HSE gives a neutral Sc vacancy (site 4 of 4) in Sc5In2AlN8 (space group C222) (48-atom cell, from the pure elements) (remark: doubtful: it includes the strain energy of another functional's geometry) a formation enthalpy of 11.02 eV.
r²SCAN predicts that the (001) surface of YScIr (space group Pnma) (4.3 Å film) has a calculated bandgap energy of 0.00 eV.
r²SCAN predicts that the (100) surface of SrCuGaN (space group P4/nmm) (7.5 Å film) (remark: doubtful) has a density of states within about 0.2 eV of the Fermi energy of 0.245 states/eV per atom.
HSE predicts that K2PbSSe (space group P-1) has a calculated maximum gap around the Fermi energy of 1.725 eV and a calculated ε(lowest unoccupied) − ε(highest occupied) of 1.725 eV.
vdW-DF2 gives a (001) slab of magnesium orthogermanate (space group Fddd) (13.5 Å thick film) an E$_{vac}$ − E$_{VBM}$ of 7.16 eV.
rSCAN gives Ta substituting for Ni (14-fold site) in Ti3Ni4 (space group R-3) (1 in 16) (remark: doubtful: it includes the strain energy of another functional's geometry) a substitution energy of 1.44 eV.
HSE gives SrY$_{2}$F$_{8}$ (space group C2) a V/N of 13.1 Å³/atom.
r2SCAN+rVV10 predicts that a nickel-on-zinc substitution in zinc tungsten oxide (space group P2/c) (site fraction 1/4) has a net spin magnetic moment per cell of 2 Bohr magnetons and a largest on-site spin moment of 1.678 Bohr magnetons.
r2SCAN+D3(BJ)-ATM predicts that a (010) slab of CaYO$_{2}$Cl (space group C2/m) (5.9 Å thick film) has a surface formation energy of 0.96 J/m².
HSE gives a neutral missing niobium atom in TiNbCo$_{6}$ (space group Fm$\bar{3}$m) (simulation box of 32 atoms) a density of states within about 0.4 eV of the Fermi energy of 0.274 states/eV per atom, a near-E$_{F}$ spin polarization of -51.54 %, a net spin magnetic moment per cell of 24.09 Bohr magnetons and a largest on-site spin moment of 1.674 Bohr magnetons.
HSE predicts that Ba$_{6}$GaBi$_{2}$ (space group P$\bar{6}$2m) has a calculated bandgap energy of 0.00 eV.
r²SCAN predicts that a (100) slab of paramontroseite vanadium(IV) oxide (4.6 Å thick film) has a density of states within about 0.2 eV of the Fermi energy of 0.271 states/eV per atom, a near-E$_{F}$ spin polarization of 100 % and a largest on-site spin moment of 0.907 Bohr magnetons.
PBEsol+DMFT predicts that Fe$_{3}$Ni$_{2}$Pt$_{4}$ (space group Imm2) has a maximum dynamically screened moment of a d shell in the paramagnetic state of 2.577 Bohr magnetons and an instantaneous d-shell moment (maximum over sites) of 2.810 Bohr magnetons.
PET-OMat-S (machine-learned potential) predicts that a (100) slab of Rh$_{3}$NiB$_{2}$ (space group C2/m) (10.9 Å thick film) has a surface formation energy of 1.95 J/m².
DD-r2SCANH predicts that a neutral Y vacancy in Y2SSeH2 (space group P-3m1) (24-atom cell) (remark: doubtful: the moment doesn't fit the electron count, so bands are partly filled on this k-mesh) has a calculated maximum gap around the Fermi energy of 1.064 eV, a calculated ε(lowest unoccupied) − ε(highest occupied) of 0.000 eV, a net spin magnetic moment per cell of 2.5 Bohr magnetons and a largest on-site spin moment of 0.209 Bohr magnetons.
r²SCAN gives a (11$\bar{2}$0) slab of CoAg$_{3}$Al$_{3}$ (space group R3m) (4.3 Å thick film) a largest on-site spin moment of 2.008 Bohr magnetons.